First-principles data

a mean-field microkinetic model on rev-vdW-DF2 (worse than guessing on published processes) predicts that the MoO2F2/B2H6 thermal ALD process for Mo on Mo(110) (doses: 10 Pa for 2 s then 100 Pa for 10 s, with 5 s purges) (remark: this model missed its lab check; saturation is unsure, as dense layers rebuild the surface; no growth of Mo, with solid B favoured; that may be false, as this functional puts deposition too far uphill) has a net Mo growth per cycle (300 °C) of 0.00 atoms/nm² and a net Mo growth per cycle (400 °C) of 0.00 atoms/nm².